Calculated properties

Compound  Symmetry  Case  Functional  Work function Φ [eV]
orthorhombic SnNiEr  Pnma  (210) slab, no spin  DFT-r2SCAN  3.72
orthorhombic IrZrNd  Pnma  (112) slab  DFT-r2SCAN  3.38
Ta2Be3  Cmcm  (041) surface  DFT-r2SCAN  5.03
rhombohedral ordered Zr$_{0.75}$Ti$_{0.25}$N  R$\bar{3}$m  (01$\bar{1}$5) slab  DFT-r2SCAN  2.72
Ir3Si2  P-3m1  (10-12) surface  DFT (LDA)  5.43
A15 IrMo$_{3}$  -  (321) slab  DFT-PBEsol  4.39
La3Pt8Ga3  C2/m  (001) surface  r2SCAN+rVV10  3.92
monoclinic Hf$_{5}$O$_{2}$  C2/c  (100) slab  DFT-r2SCAN  3.43
cubic FeV  Pm$\bar{3}$m  (221) slab  DFT-r2SCAN  3.97
orthorhombic PtZr$_{3}$C  Cmcm  (130) slab  r2SCAN+rVV10  3.88
RbCu4S3  P4/mmm  (001) surface  DFT-r2SCAN  1.32
triclinic NiCuSe$_{2}$  P$\bar{1}$  (010) slab, no spin  RPBE  5.25
B32 GaLi  -  (331) slab  DFT-r2SCAN  3.50
hexagonal Cr$_{3}$Ta$_{2}$Si  P6$_{3}$/mmc  (21$\bar{3}$0) slab, no spin  DFT-r2SCAN  4.06
orthorhombic ScGe (scandium monogermanide)  Cmcm  (101) slab  r2SCAN+rVV10  4.15
TaSe3  P21/m  (10-2) surface  r2SCAN+D4  5.31